Q: What does r²SCAN+rVV10 give for Mo₂Sn₂Se₇S (Pm, monoclinic)?
A: The atomic volume is 23.3 Å³/atom.

Task: estimate the rVV10 result for BiSbTe₃ (Pmn2₁, orthorhombic).
Answer: atomic volume 35.7 Å³/atom

Task: estimate the GGA-PBEsol result for Rb₂K₂Zn₂SiGe (Amm2, orthorhombic).
Answer: atomic volume 31.7 Å³/atom

Task: estimate the GGA-PBEsol result for Pt6AgAu3Cu4 (P1).
Answer: atomic volume 14.6 Å³/atom

Task: estimate the GGA-PBEsol result for Sc₄PAsBiSb (Imma, orthorhombic).
Answer: atomic volume 22.0 Å³/atom

Task: estimate the r²SCAN result for BeGeN₂ (Pna2₁, orthorhombic).
Answer: atomic volume 9.2 Å³/atom

Q: What does MACE-MPA-0 (machine-learned potential) give for BaMgIn2Ga2 (P-3m1)?
A: The atomic volume is 26.5 Å³/atom.

Q: What does HSE give for Sr2SnO2S2 (C2/m)?
A: The atomic volume is 19.9 Å³/atom.